Computed values

When monoclinic BaCaSb4 (Pm) is calculated with r2SCAN+rVV10, the volume is 32 Å3/atom.